Simulation summary

At the r2SCAN+rVV10 level, a surface Hf atom (bonded to 7 O and H; 2.0 Å below the adsorbate-free surface's top heavy atom) beside intact adsorbed SiH3(NMe2) on hydroxylated (-111) surface of monoclinic HfO2 with 2.3 terminal and 2.3 bridging OH groups per nm² (surface concentration Γ = 0.76 nm⁻²) shows a minimum bond distance r_min(Hf–O) of 2.04 angstrom, a Hf-O bond length (max) of 2.26 angstrom and a Hf–H bond length of 2.15 angstrom.